Computed values

## AsNi5Pt6 (space group Immm)
r2SCAN results
free-carrier plasma frequency: 3.98 eV
rms band velocity at the Fermi level: 3.06 ×10⁵ m/s
resistivity–mean free path product (ρλ): 12.6 ×10⁻¹⁶ Ω m²
ω_p,min: 3.69 eV
ω_p,max: 4.43 eV
resistivity × MFP along the best axis: 11.7 ×10⁻¹⁶ Ω m²

## HgV4O10 (space group C2/m)
r²SCAN+U results
free-carrier plasma frequency: 1.20 eV
rms band velocity at the Fermi level: 3.09 ×10⁵ m/s
resistivity–mean free path product (ρλ): 105 ×10⁻¹⁶ Ω m²
ω_p,min: 0.02 eV
ω_p,max: 2.08 eV
resistivity × MFP along the best axis: 35.0 ×10⁻¹⁶ Ω m²